DFT results

## Si dangling bond (backed by three C) with added Cl near the interface of nitrided SiO2 on the polar faces of 4H-SiC, Si-face 4H-SiC(0001)/nitrided SiO2 interface 1, 0.7 Å on the 4H-SiC side
HISS results
remark: one site in one model; shallow levels aren't counted; a lower structure may be missing
lowest-energy charge state throughout the 4H-SiC gap: 0.00 e